Computed values

Within r²SCAN, orthorhombic TiSn2O6 [C222, No. 21] (remark: doubtful: it includes the strain energy of another functional's geometry) is found to have an energy of mixing from TiO2 and SnO2 in the P6222 structure of -12.74 meV/atom.